Calculated properties

compound  symmetry  method  heat of formation [eV per atom]
PtBiCl  P4/nmm  r2SCAN+rVV10  -0.6
Mg2HfTiO6  R3  r2SCAN+rVV10  -3.4
RhPdAs  P-62m  DFT-PBE  -0.4
Ba3HfO5  Pmm2  DFT-r2SCAN  -3.3